Simulation summary

c-In2O3, nearest-neighbor Mg_In–Zr_In pair, charge +1, spin 1/2, on the In site with 6 O at a mean 2.18 Å and the In site with 6 O at a mean 2.19 Å, about C1 symmetry, nucleus: In with 6 O at 2.12 to 2.29 Å, 2.29 Å from the atom with the most spin by HSE06 hybrid DFT (remark: the isotropic part lacks core polarization) → indium-115 isotropic HFC constant -50.1 MHz, axial component of the ¹¹⁵In hyperfine tensor, (A∥ − a_iso)/2 -2.27 MHz
zinc blende InP [F-43m], nearest-neighbor N_P–H_i pair, charge 0, spin 1/2, about C3v symmetry, nucleus: In with 4 P at 2.55 to 2.56 Å, 4.07 Å from the atom with the most spin, mean of 3 alike by HSE06 hybrid DFT (remark: the isotropic part lacks core polarization) → indium-115 isotropic HFC constant 160 MHz, axial component of the ¹¹⁵In hyperfine tensor, (A∥ − a_iso)/2 6.87 MHz